DFT results

## BaCdH4F8 [F222], on the lattice of SrCdH4F8
LAK results
calculated energy band gap: 6.68 eV

## CdSc4Ir2 [R-3m]
HSE03 results
calculated energy band gap: 0.00 eV

## monoclinic GeHfN8Si4 [Pm, no. 6]
HSE06@PBE results
calculated energy band gap: 4.29 eV

## cubic CoRu2Sb [Fm-3m, no. 225]
HSE06 hybrid DFT results
calculated energy band gap: 0.00 eV

## CdBi2 [P-3m1]
HSE06 hybrid DFT results
calculated energy band gap: 0.00 eV

## monoclinic strontium metatantalate [C2/m, no. 12], +1.5% biaxial strain in the (100) plane, other dimensions held
HSE06 hybrid DFT results
calculated energy band gap: 5.69 eV
observed: unstrained SrTa2O6 (orthorhombic, Pnma): band gap = 4.4 eV

## tetragonal Hg2SeTe [P-4m2, no. 115], P-4m2 order with 33% unlike pairs
sX-LDA results
calculated energy band gap: 0.00 eV

## orthorhombic GeN4SiZr [Imma, no. 74], +1% biaxial strain in the (001) plane, other dimensions held
HSE06 hybrid DFT results
calculated energy band gap: 1.59 eV

## monoclinic AsPTa [P2/c, no. 13], +1.6% uniaxial strain along [010]
r2SCAN+rVV10 results
calculated energy band gap: 0.00 eV

## tetragonal CoGeMn2 [P4/mmm, no. 123], -1.5% biaxial strain in the (001) plane
HSE06 hybrid DFT results
remark: doubtful: it relaxed to a cell whose proportions differ from the given one's by over 8%
calculated energy band gap: 0.00 eV

## monoclinic AgRu5W4 [C2/m, no. 12], on the lattice of Nb4Ru5Ag
HSE06 hybrid DFT results
calculated energy band gap: 0.00 eV

## La2Cu2O5 [Pbam], +1.6% biaxial strain in the (100) plane
rev-vdW-DF2 results
calculated energy band gap: 0.00 eV

## monoclinic AuCaCuSn2 [Cm, no. 8]
SOGGA results
calculated energy band gap: 0.00 eV

## rhombohedral cesium cyanide [R3m, no. 160]
HSE12 results
calculated energy band gap: 6.73 eV

## orthorhombic B3In3N4P2 [Amm2, no. 38]
DFT-LDA results
calculated energy band gap: 0.00 eV

## orthorhombic AlPd5 [Cmmm, no. 65]
HSE06 hybrid DFT results
calculated energy band gap: 0.00 eV